Within HSE06, a pair made of a vanadium-on-silicon substitution and interstitial hydrogen in 4H-SiC (P63mc) (4H polytype, charge +1, spin 1/2, on the quasi-cubic site of Si, about C1 symmetry, nucleus: Si with 4 C at 1.85 to 1.95 Å and 1 V at 2.58 Å, 2.58 Å from the atom with the most spin) (remark: the isotropic part lacks core polarization) is found to have an isotropic part of the ²⁹Si hyperfine tensor of -14.5 MHz and a silicon-29 dipolar hyperfine coupling constant (A∥ − A_iso)/2 of -0.55 MHz.
A pair made of substitutional gold and interstitial iron (Au_{Si}–Fe_{i}) in diamond cubic Si (Fd-3m) (charge +1, spin 1, about Cs symmetry, nucleus: Si with 3 Si at 2.34 to 2.35 Å, 1 Au at 2.48 Å and 1 Fe at 2.85 Å, 2.85 Å from the atom with the most spin) was studied in r2SCAN on HSE06 geometries (remark: may be spin-contaminated; the isotropic part lacks core polarization), where its isotropic part of the ²⁹Si hyperfine tensor equals 27.0 MHz and its silicon-29 dipolar hyperfine coupling constant (A∥ − A_iso)/2 equals 11.7 MHz.
Within r2SCAN on HSE06 geometries, a pair made of a carbon-on-nitrogen substitution and a silicon-on-nitrogen antisite (CN–SiN) in β-Si3N4 (charge -1, spin 1/2, on the N site with 3 Si at a mean 1.73 Å and the N site with 3 Si at a mean 1.73 Å, about C1 symmetry, nucleus: Si with 3 N at 1.74 to 1.79 Å and 1 C at 1.86 Å, 2.79 Å from the atom with the most spin) (remark: this charge is never the stable one; the isotropic part lacks core polarization) is found to have an isotropic part of the ²⁹Si hyperfine tensor of -11.5 MHz and a silicon-29 dipolar hyperfine coupling constant (A∥ − A_iso)/2 of -5.01 MHz.